PbMg3Se (#166)
functional: r²SCAN+rVV10
total magnetic moment per atom: 0.00 μB/atom

Ag3RbTe2 (#12)
functional: r²SCAN
total magnetic moment per atom: 0.00 μB/atom

Hg6(B3O6)(BO3) (R3)
functional: r²SCAN
total magnetic moment per atom: 0.00 μB/atom

LiClF2 (#122)
functional: r²SCAN+rVV10
total magnetic moment per atom: 0.00 μB/atom